DFT results

[DFT-LDA] CrIrGa₂(110) surface [Fm3̄m], 4.3 Å film (remark: doubtful: it includes the strain energy of another functional's geometry): surface energy = 1.9 J/m2
[r²SCAN] Y₃AsS₂(101̄0) surface [P3̄m1], 13.6 Å film: surface energy = 1.2 J/m2
[GGA-PBEsol] MgPt₅Pd₂(100) surface [I4/mmm], 7.8 Å film: surface energy = 2.1 J/m2
[r²SCAN] LaCoNiAs₂(100) surface [I4̄m2], 6.1 Å film (remark: doubtful: it includes the strain energy of another functional's geometry): surface energy = 1.3 J/m2
[mBEEF] PtPd₈Zn₂(100) surface [C2/m], 13.4 Å film (remark: doubtful: it includes the strain energy of another functional's geometry): surface energy = 1.6 J/m2
[GGA-PBEsol] Al2CO [I-42d], (110) surface, 9.4 Å film: surface energy = 2.0 J/m2
[r2SCAN+rVV10] Mg2HgZn2Te5 [Imm2], (100) surface, 8.9 Å film: surface energy = 0.4 J/m2
[PET-MAD-S 1.6 (machine-learned potential)] LiBaAlF₆(112̄0) surface [P312], 5.1 Å film: surface energy = 0.6 J/m2
[PET-MAD-S 1.6 (machine-learned potential)] ZrCuSn(112̄0) surface [P6̄m2], 4.4 Å film: surface energy = 1.5 J/m2
[r²SCAN] ScIn₃GaN₅(100) surface [Imm2], 3.4 Å film (remark: doubtful: the cells may differ in a second way, such as a distortion that only some of them made, so their differences needn't come from the stated change): surface energy = 1.1 J/m2
[GGA-PBEsol] SrAgBiSe₃(010) surface [P2₁/m], 8.4 Å film: surface energy = 0.5 J/m2
[DFT-LDA] Pd₂Se₃(0001) surface [R3̄c], 5.5 Å film (remark: doubtful: it includes the strain energy of another functional's geometry): surface energy = 0.7 J/m2
[vdW-DF3-opt2] Ta₄WC₅(100) surface [C2/m], 18.0 Å film (remark: doubtful: it includes the strain energy of another functional's geometry): surface energy = 3.5 J/m2
[DFT-LDA] KBiTe₂(101̄0) surface [R3̄m], 5.2 Å film (remark: doubtful: it includes the strain energy of another functional's geometry): surface energy = 0.6 J/m2
[PET-OMAD-S (machine-learned potential)] HfPdAgAl(110) surface [F4̄3m], 9.1 Å film: surface energy = 1.4 J/m2
[PET-OMat-S (machine-learned potential)] HfTiSi(101) surface [P4/nmm], 9.9 Å film: surface energy = 2.3 J/m2
[HSEsol] Au5Zn2Ga2 [C2/m], (001) surface, 10.5 Å film (remark: doubtful: it includes the strain energy of another functional's geometry): surface energy = 0.7 J/m2
[GGA-PBEsol] HfN [P63/mmc], (10-10) surface, 13.5 Å film: surface energy = 2.4 J/m2
[PET-OMat-S (machine-learned potential)] Fe₄Co₃(0001) surface [R3̄m], 17.0 Å film: surface energy = 2.5 J/m2
[HSEsol] uranium trisilicide(311) surface [Pm3̄m], 12.0 Å film (remark: doubtful: it includes the strain energy of another functional's geometry): surface energy = 2.1 J/m2
[SG4] La2NiAgZn [P21/m], (001) surface, 13.8 Å film (remark: doubtful: it includes the strain energy of another functional's geometry): surface energy = 0.8 J/m2
[r2SCAN+rVV10] pyroxene-type iron metagermanate(001) surface, 7.5 Å film (remark: doubtful: it includes the strain energy of another functional's geometry): surface energy = 1.5 J/m2
[DFT-LDA] MgNi₂Cu₃(0001) surface [R3̄m], 12.5 Å film (remark: doubtful: it includes the strain energy of another functional's geometry): surface energy = 1.7 J/m2
[vdW-DF-cx] PdAu4Al [Amm2], (010) surface, 8.0 Å film (remark: doubtful: it includes the strain energy of another functional's geometry): surface energy = 1.4 J/m2